Computed values

PET-MAD-S 1.6+D3(BJ) (machine-learned potential) predicts that B1 CaO (+1.5% uniaxial deformation along [001]) has an energy relative to the unstrained cell of 1.873 meV/atom and a uniaxial stress, positive in tension of 2.866 GPa.
PBE0 gives ScGaAlN3 [P3m1] (in the unit cell of ScInAlN3) a calculated smallest direct gap of 3.967 eV.